Calculated properties

ωB97M-V/SMD//B3LYP-D4 predicts that the second transition state in the aqueous cleavage of the Si-C bond of Si(OH)3-C6H5 (a cluster model of a low-k film, as made or after a plasma) by HF2⁻ (3 further explicit waters, etchant at 1 mol/L, associative path; at this point: Si-C breaks and H transfer) has a Si-C Wiberg bond order (bond to the leaving group) of 0.39, an intrinsic atomic orbital charge on the central Si of 1.86 e and an intrinsic atomic orbital charge on the leaving C of -0.47 e.
ωB97M-V/SMD//B3LYP-D4 gives the first intermediate in the aqueous cleavage of the Si-C bond of SiF3-CH2NH2 (a cluster model of a low-k film, as made or after a plasma) by HF (3 further explicit waters, etchant at 1 mol/L, associative path; at this point: adduct) a Si-C Wiberg bond order (bond to the leaving group) of 0.70, an intrinsic atomic orbital charge on the central Si of 1.93 e, an intrinsic atomic orbital charge on the leaving C of -0.60 e and a Si-O Wiberg bond order (new bond) of 0.69.